Calculated properties

With r²SCAN, we obtain for Tc substituting for Hf in m-HfO$_{2}$ (total magnetization (μB): 3 for q = 0, 2 for q = -1) (remark: such values missed their lab check) a relaxation energy in charge state 0, from the equilibrium geometry of charge state -1 of 0.78 eV, an electron–phonon coupling strength (Huang–Rhys factor) in charge state 0, from the geometry of charge state -1 of 14, an effective phonon energy at charge 0, 0/-1 configuration coordinate of 46 meV, a relaxation energy in charge state -1, from the equilibrium geometry of charge state 0 of 0.76 eV, an electron–phonon coupling strength (Huang–Rhys factor) in charge state -1, from the geometry of charge state 0 of 14 and an effective phonon energy at charge -1, 0/-1 configuration coordinate of 45 meV. Calculations on Fe in an interstitial position in low quartz (SiO$_{2}$) (total magnetization (μB): 3 for q = +1, 4 for q = 0, metastable minimum for q = +1) with r²SCAN (remark: the spin is unsure; such values missed their lab check) yield a relaxation energy in charge state +1, from the equilibrium geometry of charge state 0 of 3.18 eV. Calculations on P substituting for Si in beta-Si$_{3}$N$_{4}$ (P6$_{3}$/m) (total magnetization (μB): 1 for q = -2, 0 for q = -3) with HISS (remark: it has rearranged away from the named sites; one charge is never the lowest (negative U); such values missed their lab check) yield a relaxation energy in charge state -2, from the equilibrium geometry of charge state -3 of 1.45 eV, an electron–phonon coupling strength (Huang–Rhys factor) in charge state -2, from the geometry of charge state -3 of 28, an effective phonon energy at charge -2, -2/-3 configuration coordinate of 46 meV, a relaxation energy in charge state -3, from the equilibrium geometry of charge state -2 of 1.34 eV, an electron–phonon coupling strength (Huang–Rhys factor) in charge state -3, from the geometry of charge state -2 of 23 and an effective phonon energy at charge -3, -2/-3 configuration coordinate of 54 meV. Calculations on a pair made of a Pt substitutional and a Zn substitutional in Si-I (total magnetization (μB): 0 for q = 0, 1 for q = -1) with HSE (remark: such values missed their lab check) yield a relaxation energy in charge state 0, from the equilibrium geometry of charge state -1 of 0.15 eV, an electron–phonon coupling strength (Huang–Rhys factor) in charge state 0, from the geometry of charge state -1 of 15, an effective phonon energy at charge 0, 0/-1 configuration coordinate of 10 meV, a relaxation energy in charge state -1, from the equilibrium geometry of charge state 0 of 0.14 eV, an electron–phonon coupling strength (Huang–Rhys factor) in charge state -1, from the geometry of charge state 0 of 15 and an effective phonon energy at charge -1, 0/-1 configuration coordinate of 9 meV.